Crystal & Symmetry & Case & Theory & Remark & Result \\
\hline
PbCaTeO$_6$ & No. 149 & - & r2SCAN & - & conduction-band effective mass 0.42 m0 \\
MnCo2Pb & Fm-3m & +0.75% uniaxial strain along [001] & SevenNet-0 (machine-learned potential) & - & strain energy 0.128 meV atom⁻¹; uniaxial normal stress (compression negative) 0.380 GPa \\
silver tin selenide (AgSn$_2$Se$_3$) & No. 71 & - & PBEsol & without LO-TO splitting & highest optical phonon frequency at Γ 141 1/cm \\
PdNiF6 & R-3 & spins parallel & r2SCAN & - & cell volume per atom 12 A^3/atom \\